{"formula": "rhombohedral CsGeCl3", "sg": "R3m", "xc": "r2SCAN+rVV10 and r2SCAN", "strongest infrared line [cm-1]": 187, "strongest infrared line's intensity [km/mol]": 965, "total infrared intensity [km/mol]": 1436, "highest polar longitudinal frequency [cm-1]": 293}
{"formula": "AgNa2Sb", "sg": "Cmcm", "xc": "r2SCAN+rVV10 and r2SCAN", "strongest infrared line [cm-1]": 165, "strongest infrared line's intensity [km/mol]": 127, "total infrared intensity [km/mol]": 548, "highest polar longitudinal frequency [cm-1]": 218}
{"formula": "AgBO2", "sg": "C2/m", "xc": "r2SCAN", "strongest infrared line [cm-1]": 840, "strongest infrared line's intensity [km/mol]": 1360, "total infrared intensity [km/mol]": 2627, "highest polar longitudinal frequency [cm-1]": 1154}
{"formula": "CrCa2AsO6", "sg": "P2_1/m", "xc": "r2SCAN+U and HSE06", "strongest infrared line [cm-1]": 71, "strongest infrared line's intensity [km/mol]": 1241, "total infrared intensity [km/mol]": 9450, "highest polar longitudinal frequency [cm-1]": 784}
{"formula": "CrSbF4", "sg": "Pmn21", "xc": "r2SCAN+U and HSE06", "strongest infrared line [cm-1]": 457, "strongest infrared line's intensity [km/mol]": 984, "total infrared intensity [km/mol]": 3048, "highest polar longitudinal frequency [cm-1]": 640}
{"formula": "Li2CsCl3", "sg": "Pbcn", "xc": "r2SCAN+rVV10 and r2SCAN", "strongest infrared line [cm-1]": 335, "strongest infrared line's intensity [km/mol]": 264, "total infrared intensity [km/mol]": 1189, "highest polar longitudinal frequency [cm-1]": 454}
{"formula": "TlMnAs3S6", "sg": "P31c", "xc": "r2SCAN and PBEsol+U", "strongest infrared line [cm-1]": 282, "strongest infrared line's intensity [km/mol]": 1100, "total infrared intensity [km/mol]": 3040, "highest polar longitudinal frequency [cm-1]": 394}
{"formula": "BaFe2O7B2", "sg": "R32", "xc": "r2SCAN+U and HSE06", "strongest infrared line [cm-1]": 1227, "strongest infrared line's intensity [km/mol]": 7477, "total infrared intensity [km/mol]": 11394, "highest polar longitudinal frequency [cm-1]": 1369}
{"formula": "Ca10Si3O24S3F2", "sg": "P-6", "xc": "r2SCAN", "strongest infrared line [cm-1]": 913, "strongest infrared line's intensity [km/mol]": 4089, "total infrared intensity [km/mol]": 24976, "highest polar longitudinal frequency [cm-1]": 1189}
{"formula": "Ba3In2O6", "sg": "I4/mmm", "xc": "r2SCAN", "strongest infrared line [cm-1]": 239, "strongest infrared line's intensity [km/mol]": 1964, "total infrared intensity [km/mol]": 7281, "highest polar longitudinal frequency [cm-1]": 619}
{"formula": "Ge2OF5", "sg": "C2/m", "xc": "r2SCAN", "strongest infrared line [cm-1]": 621, "strongest infrared line's intensity [km/mol]": 619, "total infrared intensity [km/mol]": 3499, "highest polar longitudinal frequency [cm-1]": 744}
{"formula": "CuInSiTe4", "sg": "I-4", "xc": "r2SCAN+rVV10 and r2SCAN", "strongest infrared line [cm-1]": 352, "strongest infrared line's intensity [km/mol]": 438, "total infrared intensity [km/mol]": 1051, "highest polar longitudinal frequency [cm-1]": 360}
{"formula": "NaAlP2S6", "sg": "Fdd2", "xc": "r2SCAN", "strongest infrared line [cm-1]": 593, "strongest infrared line's intensity [km/mol]": 418, "total infrared intensity [km/mol]": 3393, "highest polar longitudinal frequency [cm-1]": 617}
{"formula": "goethite (FeO2H)", "sg": "Pnma", "xc": "r2SCAN+U and HSE06", "strongest infrared line [cm-1]": 3349, "strongest infrared line's intensity [km/mol]": 1515, "total infrared intensity [km/mol]": 4278, "highest polar longitudinal frequency [cm-1]": 3421}
{"formula": "UCs2Br6", "sg": "Fm-3m", "xc": "r2SCAN+U and HSE06", "strongest infrared line [cm-1]": 187, "strongest infrared line's intensity [km/mol]": 409, "total infrared intensity [km/mol]": 561, "highest polar longitudinal frequency [cm-1]": 205}
{"formula": "Hg2MgSe3", "sg": "Imm2", "xc": "r2SCAN+rVV10 and r2SCAN", "strongest infrared line [cm-1]": 280, "strongest infrared line's intensity [km/mol]": 251, "total infrared intensity [km/mol]": 1377, "highest polar longitudinal frequency [cm-1]": 300}